Calculated properties

DFT (r2SCAN) predicts that orthorhombic LaFe5Ga7 [Imm2, No. 44] has a La 5d orbital occupancy per atom of 2.6, a mean energy of the filled lanthanum 5d states measured from the Fermi level of -2.81 eV, a La 4f orbital occupancy per atom of 0.2, a mean energy of the filled lanthanum 4f states measured from the Fermi level of -1.87 eV, a Fe 3d orbital occupancy per atom of 6.7 and a mean energy of the filled iron 3d states measured from the Fermi level of -2.65 eV.

DFT (r2SCAN) predicts that tetragonal Sc5NiRh4 [P4/mmm, No. 123] has a volume-specific absorption cross-section σ_abs/V of a small sphere in H₂O (400–700 nm) of 22 μm²/μm³ and a volume-specific absorption cross-section σ_abs/V of a small sphere in H₂O (700–1350 nm) of 6.1 μm²/μm³.

DFT (r2SCAN) predicts that the Mössbauer hyperfine parameters of 99Ru in cubic HfRuTe [F-43m, No. 216] has a δ(Ru) relative to metallic Ru of -0.49 mm/s and a Ru quadrupole coupling constant of 0.00 mm/s.

DFT (r2SCAN) predicts that tetragonal La5Cu2Sn [I4/mcm, No. 140] has a bulk resistivity times mean free path along the axis where the product is largest of 29.3 ×10⁻¹⁶ Ω m² and a spin polarization P of the electric current of 6 %.